Simulation summary

compound & space group & system & method & remark & result \\
\hline
Al$_{3}$PdHf$_{2}$ & #166 & - & MACE-MPA-0 (machine-learned potential) & - & bulk modulus B 136 GPa \\
Al2NP & P3m1 & - & MACE-MPA-0 (machine-learned potential) & - & formation energy from the elements -0.79 eV atom⁻¹ \\
AlSc$_{2}$YN$_{4}$ & #47 & - & GGA-PBEsol & - & calculated bandgap 0.17 eV \\
Th4N4BrCl3 & I4mm & - & r²SCAN & - & D$_{calc}$ 8.086 g/cm^3; mean nearest-neighbour distance 2.655 Å; cell parameter a 5.787 Å; c-axis length 14.35 Å; mean Cl–neighbor distance (13 nearest neighbors) 3.348 Å; mean Br–neighbor distance (13 nearest neighbors) 3.367 Å \\
Cs2CaH2F2 & I4/mmm & - & GGA-PBEsol & - & effective mass of electrons 0.58 m_e \\
VGaLi$_{2}$O$_{4}$ & #82 & - & HSE & - & cell volume per atom 11.1 Å³ per atom \\
BaSr2Mg & P4/mmm & - & HSE & without LO-TO splitting & top zone-centre optical mode 155 cm-1 \\
CrNb2CN2 & Immm & - & LDA (VWN) & - & density of states N(E) averaged over approximately E$_{F}$ ± 0.4 eV 0.509 states/eV per atom; largest atomic spin magnetic moment 1.992 μ_B \\
GaInB$_{3}$P$_{5}$ & #8 & - & MACE-MPA-0 (machine-learned potential) & - & lowest zone-center optical phonon frequency (negative if imaginary) 62.91 cm-1 \\
MoCr$_{2}$Nb$_{2}$Ta & #65 & - & r²SCAN & - & formation energy from the elements 0.17 eV atom⁻¹ \\
AgMgSr$_{4}$ & #123 & lattice parameters set to Ca$_{4}$MgAg values & r²SCAN-L & - & calculated bandgap 0.00 eV \\
β-TiBr$_{3}$ & - & - & r²SCAN+rVV10 & doubtful: the k-mesh, or the interpolation on it, may be too coarse & magnetic moment per atom 0.04 μ_B/atom \\